Computed values

[r2SCAN+rVV10] surface-fluorinated monoclinic ZrO2(-111) (F coverage: 18.0 atoms/nm²), ligand transfer F* + AlCl(CH3)2 → Cl* + AlF(CH3)2, which hands Cl to a top Zr atom (originally bonded to 5 F and 3 O), cell area 1.33 nm² (remark: other bonds change too; the product has a lower form; the starting site has a lower form; the surface is metastable, as it has a lower form): ZPE correction to the reaction energy (separated reactants → separated products) = 0.00 eV